Calculated properties

compound, space group, system, theory, result
CrMn, Pm-3m, -, r²SCAN, Curie temperature TC 1610 K
Ba2MgAg, R3m, -, r²SCAN+rVV10, nearest-neighbour Mg–Ag distance 2.81 angstrom; nearest-neighbour Ba–Ag distance 3.61 angstrom; nearest-neighbour Ba–Mg distance 3.61 angstrom
AuSb2O6, P21/c, -, r²SCAN, Au-site Vzz -16.2 ×10²¹ V/m²; ηQ(Au) 0.24; magnitude of CQ(Au) 214 MHz; highest pure quadrupole resonance frequency of gold 108 MHz
CoRhIr, P3m1, -, r²SCAN, Ir-site Vzz 6.57 ×10²¹ V/m²; ηQ(Ir) 0.00; magnitude of CQ(Ir) 130 MHz; highest pure quadrupole resonance frequency of iridium 64.8 MHz
Ti5Mn4Au, P4/mmm, 197Au Mössbauer spectrum, r²SCAN, Au Mössbauer ΔEQ -2.02 mm/s; Au-site Vzz -19.1 ×10²¹ V/m²; ηQ(Au) 0.00
NaCrVSe4, Pm, -, r²SCAN + spin-orbit coupling, Cr orbital magnetic moment (spin quantization axis along b) 0.003 μB; μ_orb of Cr (spins ∥ [1 0 −0.10]) 0.002 μB; μ_orb of V (spins ∥ [1 0 −0.10]) -0.013 μB
FrAuNpSe3, Cmcm, -, r²SCAN+rVV10, mean Bader atomic volume of francium 40.6 Å^3; mean Bader atomic volume of gold 23.8 Å^3; mean Bader atomic volume of neptunium 19.9 Å^3; mean Bader atomic volume of selenium 32.3 Å^3
KIn2WF8, C2/m, -, r²SCAN+U shifted to the HSE06 gap, refractive index at 589 nm 1.17; direct absorption edge (α = 1 μm⁻¹) 1.09 eV